Calculated properties

formula; symmetry; system; method; theoretical smallest direct gap [eV]
Zn3S2Se; P6_3mc; -; GW (G0W0 from r2SCAN); 3.071
Bi2Sb4SeTe8; Cm; +3.6% equibiaxial strain in (001), other strain components zero; r2SCAN+D3(BJ); 0.468